| Formula | Symmetry | Case | Functional | Remark | Result |
|---|---|---|---|---|---|
| D022 VPd₃ | - | (001) plane strained biaxially by +2.4%, remaining dimensions unchanged | GGA-PBE | - | net magnetic moment μ 0.17 μB per atom |
| TiPt₃SSe₇ | Pm | - | optB88-vdW | doubtful: it includes the strain energy of another functional's geometry | E_f -0.54 eV atom⁻¹ |